niobium(III) nitride (space group P-6m2), vacancy-mediated cadmium diffusion, substitutional on the N site, paired with V_N | r2SCAN (remark: not checked against measurements; an upper bound; a structure wasn't relaxed in its final electronic state; activation energies built on it missed their lab check) | migration barrier (within the (001) plane) 3.06 eV | upper bound on the migration barrier (in all three dimensions) 4.28 eV | top of the highest hop in which the guest moves (above the lowest guest-vacancy pair) 1.19 eV
HfC (space group Fm-3m), Ir migration by the vacancy mechanism, on C's site, paired with a vacancy of C | optB86b-vdW on r²SCAN geometries (remark: not checked against measurements; activation energies built on it missed their lab check) | migration barrier (in all three dimensions) 3.36 eV | top of the highest hop in which the guest moves (above the lowest guest-vacancy pair) 1.42 eV
V2AlC (space group P63/mmc), Mo migration by the vacancy mechanism, on Al's site, paired with a vacancy of Al | PBEsol on r²SCAN geometries (remark: not checked against measurements; activation energies built on it missed their lab check) | migration barrier (within the (001) plane) 1.21 eV | top of the highest hop in which the guest moves (above the lowest guest-vacancy pair) 1.21 eV
trinickel silicide (space group Pm-3m), vacancy-mediated gold diffusion, substitutional on the Ni site, paired with V_Ni | RPBE on r²SCAN geometries (remark: not checked against measurements; an upper bound; activation energies built on it missed their lab check) | migration barrier (in all three dimensions) 1.14 eV | top of the highest hop in which the guest moves (above the lowest guest-vacancy pair) 0.50 eV
divanadium nitride (space group P-31m), diffusion of interstitial molybdenum | HSE06 on r²SCAN geometries (remark: not checked against measurements; a hybrid on so coarse a k-mesh is unreliable in a metal) | migration barrier (within the (001) plane) 1.33 eV
dititanium nitride (space group P42/mnm), diffusion of interstitial chromium | PBEsol on r²SCAN geometries (remark: not checked against measurements; a lower path may be missing) | migration barrier (along [001]) 0.26 eV | upper bound on the migration barrier (in all three dimensions) 2.21 eV | solution energy at the highest saddle (against bulk Cr) 4.68 eV
diffusion of the interstitial B along the coincidence interface of tetragonal MoSi2(110) with Ta-terminated WC-type TaN(0001), matched at 4:9 surface cells, rotated by 0.1°, TaN strained by 2.8% and 2.5% | RPBE (remark: the same calculation in r2SCAN missed its lab check; an idealized interface) | migration barrier (along [-111]) 1.72 eV | migration barrier (in the plane, perpendicular to [-111]) 2.20 eV | migration barrier in the easiest direction minus the bulk's -0.08 eV | migration barrier in the easiest direction minus the bulk's, plus the segregation energy -1.85 eV
molybdenum hemicarbide (space group Pbcn), vacancy-mediated silver diffusion, on the Mo site, paired with a V_Mo, axes a < c < b | optB86b-vdW on r²SCAN geometries (remark: not checked against measurements; activation energies built on it missed their lab check) | migration barrier (in all three dimensions) 2.96 eV | top of the highest hop in which the guest moves (above the lowest guest-vacancy pair) 1.33 eV
alpha-quartz GeO2 (space group P3121), Cu migration by the interstitial mechanism, path: the lowest for long-range travel along one line, charge +2 | PBEsol (remark: not checked against measurements) | migration barrier 0.19 eV
ditungsten nitride (space group I41/amd), diffusion of interstitial cobalt | r2SCAN (remark: not checked against measurements; the host's order may not be its lowest; the ideal crystal is unstable in this method; a lower, disordered structure isn't counted) | migration barrier (in all three dimensions) 1.92 eV | solution energy at the highest saddle (against bulk Co) 5.56 eV
vanadium(III) nitride (space group P-6m2), vacancy-mediated scandium diffusion, on the V sublattice, in a pair with one V vacancy | RPBE on r²SCAN geometries (remark: not checked against measurements; a structure wasn't relaxed in its final electronic state; activation energies built on it missed their lab check) | migration barrier (within the (001) plane) 2.47 eV | upper bound on the migration barrier (in all three dimensions) 2.69 eV | top of the highest hop in which the guest moves (above the lowest guest-vacancy pair) 1.24 eV
diffusion of the interstitial O along the (103)[010] symmetric tilt grain boundary in C11b MoSi2 | RPBE (remark: not checked against measurements) | migration barrier (along [010]) 0.54 eV | migration barrier (along [-301]) 1.68 eV | migration barrier in the easiest direction minus the bulk's -0.27 eV | migration barrier in the easiest direction minus the bulk's, plus the segregation energy -1.36 eV
RuTi (space group Pm-3m), vacancy-mediated zirconium diffusion, from substitutional Zr on the Ru sublattice plus an Ru vacancy, the most stable pair having Zr on an Ti site | r2SCAN (remark: not checked against measurements; a structure wasn't relaxed in its final electronic state; an upper bound; activation energies built on it missed their lab check) | migration barrier (in all three dimensions) 4.71 eV
theta-Al2O3 (space group C2/m), C migration by the vacancy mechanism, path: the lowest for long-range travel along one line, on O's site, paired with a vacancy of O, charge 0 | HSE06 (remark: depends on the cell's size; not checked against measurements) | migration barrier 3.26 eV | migration volume (positive if pressure raises the barrier) -1.6 Å³ | slope of the migration barrier with tensile biaxial strain in the (001) plane 680 meV/% | slope of the migration barrier with tensile strain under uniaxial stress along [100] 597 meV/%
diffusion of the pair of substitutional Ru and a vacancy on Al sites in bulk CsCl-type IrAl | RPBE (remark: not checked against measurements) | migration barrier 3.32 eV
niobium(IV) carbide (space group Fm-3m), vacancy-mediated cadmium diffusion, substitutional on the C site, paired with V_C | PBEsol on r²SCAN geometries (remark: not checked against measurements; the ideal crystal is unstable in this method; activation energies built on it missed their lab check) | migration barrier (in all three dimensions) 3.00 eV | top of the highest hop in which the guest moves (above the lowest guest-vacancy pair) 2.83 eV
hafnium(III) nitride (space group Fm-3m), diffusion of interstitial antimony | PBEsol on r²SCAN geometries (remark: not checked against measurements) | migration barrier (in all three dimensions) 3.38 eV | solution energy at the highest saddle (against bulk Sb) 16.32 eV | energy of the true interstitial above the lowest form, where it takes a host atom's site 3.32 eV | migration barrier as a true interstitial, never resting on a host atom's site 0.15 eV
diffusion of the pair of substitutional Mo and a vacancy on Si sites in bulk fluorite NiSi2 | r2SCAN (remark: not checked against measurements; not relaxed in its magnetic state) | migration barrier 2.43 eV
ruthenium monoaluminide (space group Pm-3m), vacancy-mediated vanadium diffusion, substitutional on the Al site, paired with V_Al | optB86b-vdW on r²SCAN geometries (remark: not checked against measurements; a lower, disordered structure isn't counted; a lower path may be missing; activation energies built on it missed their lab check) | migration barrier (in all three dimensions) 3.40 eV | top of the highest hop in which the guest moves (above the lowest guest-vacancy pair) 3.40 eV
tungsten monocarbide (space group P-6m2), vacancy-mediated osmium diffusion, substitutional on the W site, paired with V_W | RPBE on r²SCAN geometries (remark: not checked against measurements; activation energies built on it missed their lab check) | migration barrier (along [001]) 4.15 eV | upper bound on the migration barrier (in all three dimensions) 4.53 eV | top of the highest hop in which the guest moves (above the lowest guest-vacancy pair) 2.83 eV
ScAl (space group Pm-3m), aluminum vacancy diffusion, self-diffusion | RPBE on r²SCAN geometries (remark: not checked against measurements; the whole cell distorts, so it may depend on the cell's size; an upper bound; activation energies built on it missed their lab check) | migration barrier (in all three dimensions) 2.39 eV
diffusion of the interstitial O along the coincidence interface of Al3Sc(111) with Ru(0001), 3:13 coincidence cell, rotation angle 16.1°, Ru strained by 2.7% and 2.7% | RPBE (remark: the same calculation in r2SCAN missed its lab check; an idealized interface) | migration barrier (along [10-1]) 0.50 eV | migration barrier (along [-12-1]) 0.50 eV | migration barrier in the easiest direction minus the bulk's -0.02 eV | migration barrier in the easiest direction minus the bulk's, plus the segregation energy -0.49 eV
metallic silver (space group Fm-3m), vacancy-mediated sodium diffusion, substitutional on the Ag site, paired with V_Ag | RPBE on r²SCAN geometries (remark: not checked against measurements) | migration barrier (in all three dimensions) 0.51 eV | top of the highest hop in which the guest moves (above the lowest guest-vacancy pair) 0.19 eV | solute-vacancy binding energy (positive if they attract) 0.09 eV
diffusion of the interstitial C along the coincidence interface of Si-terminated NiSi2(111) with Si-terminated 3C-SiC(111), 9:13 coincidence cell, rotation angle 13.9°, SiC strained by 2.9% and 2.9% | PBEsol (remark: the same calculation in r2SCAN missed its lab check; an idealized interface; some host atoms leave their sites in the lowest form) | migration barrier (along [-101]) 1.63 eV | migration barrier (along [1-21]) 1.63 eV | migration barrier in the easiest direction minus the bulk's 1.13 eV | migration barrier in the easiest direction minus the bulk's, plus the segregation energy -0.49 eV
tantalum(III) nitride (space group P-62m), vacancy-mediated palladium diffusion, substitutional on the Ta site, paired with V_Ta | optB86b-vdW on r²SCAN geometries (remark: not checked against measurements; activation energies built on it missed their lab check) | migration barrier (along [001]) 3.79 eV | upper bound on the migration barrier (in all three dimensions) 5.13 eV | top of the highest hop in which the guest moves (above the lowest guest-vacancy pair) 3.79 eV
diffusion of the pair of substitutional Mn and a vacancy on Al sites along the (112)[1-10] symmetric tilt grain boundary in θ-CuAl2 | RPBE (remark: not checked against measurements; the defect's lowest form includes an antisite, and might come apart; a path might leave an antisite behind; a lower path may exist) | migration barrier (along [1-10]) 1.27 eV | migration barrier (along [11-1]) 1.27 eV | migration barrier in the easiest direction minus the bulk's 0.51 eV | migration barrier in the easiest direction minus the bulk's, plus the segregation energy -0.72 eV
titanium monosilicide (space group Pnma), diffusion of interstitial niobium, lattice constants b < c < a | RPBE on r²SCAN geometries (remark: not checked against measurements; a lower path may be missing) | migration barrier (within the (100) plane) 1.48 eV | migration barrier (in all three dimensions) 1.50 eV | solution energy at the highest saddle (against bulk Nb) 6.45 eV | migration barrier as a true interstitial, never resting on a host atom's site 0.74 eV
OsAl (space group Pm-3m), vacancy-mediated lanthanum diffusion, substitutional on the Al site, paired with V_Al | RPBE on r²SCAN geometries (remark: not checked against measurements; an upper bound; activation energies built on it missed their lab check) | migration barrier (in all three dimensions) 4.46 eV | top of the highest hop in which the guest moves (above the lowest guest-vacancy pair) 2.39 eV
NbAl3 (space group I4/mmm), Ge migration by the vacancy mechanism, on Al's site, paired with a vacancy of Al | r2SCAN (remark: not checked against measurements; activation energies built on it missed their lab check) | migration barrier (within the (001) plane) 1.24 eV | upper bound on the migration barrier (in all three dimensions) 1.53 eV | top of the highest hop in which the guest moves (above the lowest guest-vacancy pair) 1.03 eV
Ta2AlC (space group P63/mmc), Re migration by the interstitial mechanism | PBEsol on r²SCAN geometries (remark: not checked against measurements) | migration barrier (within the (001) plane) 1.13 eV | upper bound on the migration barrier (in all three dimensions) 8.70 eV | solution energy at the highest saddle (against bulk Re) 3.49 eV
Ta5N6 (space group P63/mcm), W migration by the interstitial mechanism | RPBE on r²SCAN geometries (remark: not checked against measurements; a lower path may be missing; may be a little too low, as the path may rely on the cell's periodic images) | migration barrier (within the (001) plane) 3.72 eV | upper bound on the migration barrier (in all three dimensions) 5.76 eV | solution energy at the highest saddle (against bulk W) 7.45 eV
trimolybdenum silicide (space group Pm-3n), vacancy-mediated palladium diffusion, substitutional on the Mo site, paired with V_Mo | PBEsol on r²SCAN geometries (remark: not checked against measurements; an upper bound; activation energies built on it missed their lab check) | migration barrier (along [010]) 3.09 eV | upper bound on the migration barrier (in all three dimensions) 3.28 eV | top of the highest hop in which the guest moves (above the lowest guest-vacancy pair) 1.83 eV